First-principles data

Calculations on one iridium atom incorporated on the aluminum sublattice of RhAl at 2.2 Å below the Al/Rh-terminated (110) face with BEEF-vdW on rescaled rev-vdW-DF2 geometries (remark: the same calculation in rev-vdW-DF2 missed its lab check on pure metals) yield an energy to replace one aluminum atom with iridium using the elemental solids as reservoirs of 3.33 eV and an E_seg (vs. equivalent site 4.3 Å deep, negative when this site is preferred) of -0.20 eV.